Computed values

1. half-Heusler ScNiBi in F-43m: GW (G₀W₀@PBE) calculated smallest direct gap 0.810 eV
2. Ga4TeSeS2 in P3m1, -0.8% (0001) biaxial strain: vdW-DF2 calculated smallest direct gap 0.224 eV
3. Fe5Co3PtNi in Amm2: PET-OMat-S (machine-learned potential) (remark: without LO-TO splitting) top optical phonon 293 cm⁻¹
4. CoSi in P63/mmc, started as wurtzite: r²SCAN calculated band gap 0.00 eV
5. Cs2PdI6 in I4/mmm: MS2 (remark: doubtful: it includes the strain energy of another functional's geometry) energy of formation -1.00 eV per atom
6. WMo2ReS8 in P-6m2: PBE+D3(BJ) density of states within about 0.4 eV of the Fermi level 0.252 states/eV per atom
7. LiSrTiH6 in F-43m, [111] axis strained uniaxially by -2%: PET-OMat-S+D3(BJ) (machine-learned potential) volume 11.9 Å³ per atom
8. CaCdCl4, freestanding sheet, in-plane uniaxial ε = +1.5%, ⊥ shortest lattice translation: HSE calculated band gap 5.46 eV
9. GaAl11 in Amm2, under +2.25% shear between [010] and [001]: GGA-PBEsol density of states within about 0.4 eV of the Fermi level 0.386 states/eV per atom, energy relative to the unstrained cell 0.513 meV/atom, shear stress 0.581 GPa
10. MnNiAs2 in P-3m1, -3.6% (0001) biaxial strain: GGA-PBE (remark: not the ground state) volume 14.5 Å³ per atom
11. SnSi5C3Ge3 in P3m1: GGA-PBEsol lattice constant a 3.563 Å, lattice constant c 17.88 Å, density 4.336 g/cm³, mean distance to the nearest neighbour 2.081 Å
12. hexagonal-diamond Ge in P63/mmc: HSE calculated smallest direct gap 0.293 eV
13. SnGeS3Se in P1, +3% (001) biaxial strain: optB86b-vdW calculated band gap 1.94 eV
14. GeSnS4, freestanding sheet: HSE06+D3(BJ) ionization potential 7.08 eV
15. Co8SiN in P-42m: GGA-PBEsol calculated band gap 0.00 eV
16. LiNaClBr in R3m, +1.5% (0001) biaxial strain: r²SCAN calculated band gap 5.28 eV
17. CdZnS2 in P3m1: GGA-PBEsol mean electron mass 0.14 electron masses
18. Al3P2As in P3m1, -0.8% (0001) biaxial strain: PW91 volume 21.4 Å³ per atom
19. SnGeSTe in R3m: rev-vdW-DF2 mean electron mass 0.28 electron masses
20. HgZnSe2 in P3m1: GGA-PBE energy of formation -0.44 eV per atom
21. Mg2HgZnO4 in P4mm: SevenNet-l3i5 (machine-learned potential) volume 11.8 Å³ per atom
22. Au2Pb in Fd-3m, +2% biaxial strain in the (001) plane: r²SCAN (remark: doubtful) energy relative to the unstrained cell 4.285 meV/atom
23. CuNb in Cmcm: GGA-PBEsol density 8.951 g/cm³, mean distance to the nearest neighbour 2.552 Å, lattice constant a 2.591 Å, lattice constant b 10.50 Å, lattice constant c 4.268 Å, mean distance from the Nb site to its 13 nearest neighbours 2.810 Å
24. Sn2PbP2 in P-4m2: LDA (remark: doubtful) density of states within about 0.2 eV of the Fermi level 0.497 states/eV per atom